DFT results

hexagonal Zr5ZnSn3 (space group P63/mcm, hexagonal)
functional: r²SCAN
shear modulus: 74.3 GPa
Young's modulus: 183 GPa
Poisson ratio: 0.23
density: 7.60 g/cm³
hydrostatic bulk modulus: 115 GPa
universal anisotropy index: 0.04

MnCoSb (space group Fm-3m)
functional: r²SCAN
states at the Fermi level: 0.34 per eV per atom

trigonal LaAg(SO4)2 (space group P-3m1, trigonal)
functional: HSE06
theoretical band gap: 5.6 eV

Rb3Ca2NpSe6 (space group C2/m)
functional: r2SCAN+rVV10
nearest neighbours (Np–Se): 2.78 Å
nearest neighbours (Ca–Se): 2.97 Å
nearest neighbours (Rb–Se): 3.37 Å

tetragonal VFe2Ni9 (space group P4/mmm, tetragonal)
functional: r²SCAN
mean Bader charge (V): 1.16 e
mean Bader charge (Fe): 0.54 e
mean Bader charge (Ni): -0.25 e

monoclinic hydrogen telluride (H2Te) (space group P21/m, monoclinic)
functional: r2SCAN+rVV10
plasma frequency: 5.89 eV
rms Fermi velocity: 14.0 ×10⁵ m/s
resistivity times mean free path: 20.3 ×10⁻¹⁶ Ω m²
lowest plasma frequency: 0.25 eV
highest plasma frequency: 8.02 eV
resistivity times mean free path along best axis: 12.4 ×10⁻¹⁶ Ω m²

trigonal CsNaPtCl6 (space group P312, trigonal)
functional: r2SCAN+rVV10
electron density of states mass: 10 m_e
effective density of conduction states at 300 K: 8.2e+20 per cm³
distance to the next conduction band: 0.03 eV
hole mass: 9.1 m_e
hole density of states mass: 14 m_e
effective density of valence states at 300 K: 1.3e+21 per cm³

CaMg4In2 (space group P42/mnm)
functional: r²SCAN
nearest neighbours (Mg–In): 2.92 Å
nearest neighbours (Ca–In): 3.48 Å